DFT (PBE) run on WTe₂ (tungsten telluride), sheet, +0.5% in-plane biaxial strain finished: CBM depth below vacuum = 3.69 eV
DFT (PBEsol) run on In₂GaS₃, sheet finished: CBM depth below vacuum = 4.31 eV
r2SCAN meta-GGA run on HfSSe, sheet finished: CBM depth below vacuum = 5.13 eV
rSCAN run on AlBAs₂, sheet finished: CBM depth below vacuum = 3.58 eV
HSE06@PBE run on Sb2S3, sheet finished: CBM depth below vacuum = 5.00 eV
HSE06 hybrid DFT run on Ge2Se3S, sheet, on the lattice of Sn2Se3S finished: CBM depth below vacuum = 6.01 eV
RPBE run on ordered WS₀.₅Se₁.₅, sheet (remark: doubtful) finished: CBM depth below vacuum = 3.19 eV
DFT (PBEsol) run on As2S3, sheet finished: CBM depth below vacuum = 3.46 eV
PBE+D3 run on In3GaS4, sheet, -0.5% biaxial strain in its plane (remark: doubtful) finished: CBM depth below vacuum = 4.22 eV
DFT-LDA run on SnSb₂Se₂Te₂, sheet (remark: doubtful) finished: CBM depth below vacuum = 4.65 eV
SCAN run on SnCl₂ (tin(II) chloride), sheet finished: CBM depth below vacuum = 4.32 eV
DFT-LDA run on SnAsSe₃, sheet, +4.8% in-plane uniaxial strain perpendicular to the shortest lattice vector finished: CBM depth below vacuum = 4.74 eV
r2SCAN meta-GGA run on MoSTe, sheet, uniaxial ε = +2% along the shortest lattice translation (remark: doubtful) finished: CBM depth below vacuum = 5.09 eV
PBE0@PBE run on As2Te3, sheet finished: CBM depth below vacuum = 3.68 eV
DFT (PBEsol) run on ordered InTe₀.₂₅Se₀.₆₂₅S₀.₁₂₅, sheet, -1.5% in-plane uniaxial strain perpendicular to the shortest lattice vector finished: CBM depth below vacuum = 4.25 eV
r2SCAN meta-GGA run on MoS2, sheet finished: CBM depth below vacuum = 4.39 eV
SCAN run on ordered In₀.₅Ga₀.₅Se, sheet, +4% in-plane biaxial strain (remark: doubtful: the cell isn't fully relaxed) finished: CBM depth below vacuum = 4.89 eV
optB86b-vdW run on BiSbSe₂Te, sheet, +1% in-plane biaxial strain finished: CBM depth below vacuum = 5.06 eV
LAK run on MoSSe, sheet (remark: doubtful) finished: CBM depth below vacuum = 3.95 eV
HSE06@PBE run on In2PBr, sheet, +2.4% biaxial strain in its plane finished: CBM depth below vacuum = 5.38 eV
HSE06@PBE run on GeAsSe, sheet, +1% in-plane uniaxial strain perpendicular to the shortest lattice vector finished: CBM depth below vacuum = 3.65 eV
PBE+D3(BJ) run on Cd₂AsI, sheet, constrained to the Cd₂AsBr lattice finished: CBM depth below vacuum = 3.83 eV
r2SCAN meta-GGA run on SnZnPCl, sheet (remark: doubtful) finished: CBM depth below vacuum = 4.33 eV
LAK run on ordered Sn₀.₅Ge₀.₅Se, sheet (remark: doubtful) finished: CBM depth below vacuum = 3.40 eV